Simulation summary

formula, space group, system, functional, remark, E_surf [J m⁻²]
(0001)-oriented LiKS surface, "P63/mmc, No. 194", -, r²SCAN, -, 0.5
(10-10)-oriented RuNb4Ta4 surface, "R3, No. 146", -, r2SCAN+rVV10, -, 2.8
(100)-oriented NiCuSbS3 surface, "P212121, No. 19", without spin polarization, r²SCAN, -, 0.4
(010)-oriented Al4Y4O11 surface, "P1, No. 1", -, r²SCAN, -, 1.6
(101)-oriented ZnNi4Y2Si3 surface, "P-4m2, No. 115", without spin polarization, r²SCAN, -, 1.8
(110)-oriented CdAsP surface, "Pna21, No. 33", -, r²SCAN, -, 0.5
VFe14Al, Cmmm, (110) surface, r²SCAN, -, 2.6
(201)-oriented SnAg4Se4 surface, "Cmcm, No. 63", -, r2SCAN+rVV10, perhaps lowered by a distortion, 0.4
(312)-oriented Co2Sc5 surface, "C2/c, No. 15", without spin polarization, r²SCAN, -, 1.4
Mg4TeS3, Pm-3m, (310) surface, r²SCAN, -, 0.4
Ni3Sn4, C2/m, "(10-1) surface, no spin", r²SCAN, -, 1.0
(111)-oriented LaAsTe surface, "Pnma, No. 62", -, r2SCAN+D4, -, 0.8
CaNi3, R-3m, (01-12) surface, r2SCAN+rVV10, -, 1.7
(102)-oriented omega-Al7Cu2Ir surface, -, -, r²SCAN, -, 1.5
(001)-oriented NbSiO4 surface, "Pmmn, No. 59", -, r²SCAN, may be polar, 1.1
Ag2SiO3, P212121, (010) surface, GGA-PBEsol, -, 0.7
(110)-oriented Ga2Se5 surface, "I4/m, No. 87", -, r²SCAN, may be polar, 0.5
(02-21)-oriented MgSr3Si8 surface, "R32, No. 155", -, r²SCAN, -, 0.8
(10-13)-oriented Sn3Te2Se surface, "P-3m1, No. 164", -, r²SCAN, perhaps lowered by a distortion, 0.2
(100)-oriented Sc2PbS4 surface, "Pnma, No. 62", -, r²SCAN, -, 0.4
(103)-oriented defect chalcopyrite cadmium gallium telluride surface, -, -, r2SCAN+rVV10, -, 0.5